First-principles data

With transition-state theory on rev-vdW-DF2//r2SCAN+rVV10 (no better than guessing on published processes), we obtain for the initial uptake of tricarbonyl(trimethylenemethane)ruthenium with no inhibitor on bare Pt(111) surface relative to amorphous SiO2 with 4.1 OH nm⁻² (p_precursor = 10 Pa) (remark: this method missed its lab check on sticking probabilities; first steps on ideal surfaces, not a film's selectivity; one patch of a glass that a learned potential made; the limits are for a further step that takes 1 s or no time; the reference surface relaxed to a lower form; the slab has a lower form; this approach missed its lab check on selectivity; uptake on Pt(111) may be too high) a lower bound on the base-10 logarithm of the uptake rate on Pt(111) relative to SiO2 at 250 °C of 7.9, a lower bound on the base-10 logarithm of the uptake rate on Pt(111) relative to SiO2 at 350 °C of 7.5, a maximum log10 ratio of uptake rates, Pt(111) over SiO2, at 250 °C (upper bound) of 10.3 and a maximum log10 ratio of uptake rates, Pt(111) over SiO2, at 350 °C (upper bound) of 11.6.